## NiCo3Ti4 (space group R-3m)
r2SCAN results
nickel electric field gradient (Vzz): 0.08 ×10²¹ V/m²
Ni quadrupolar asymmetry parameter ηQ: 0.00
absolute value of the nuclear quadrupole coupling constant of nickel: 0.296 MHz
highest ν_NQR(Ni): 0.148 MHz

## Ga2InAuSr (space group Imm2)
r2SCAN results
strontium electric field gradient (Vzz): 4.11 ×10²¹ V/m²
Sr quadrupolar asymmetry parameter ηQ: 0.05
absolute value of the nuclear quadrupole coupling constant of strontium: 30.3 MHz
highest ν_NQR(Sr): 5.06 MHz
indium electric field gradient (Vzz): -8.94 ×10²¹ V/m²
In quadrupolar asymmetry parameter ηQ: 0.10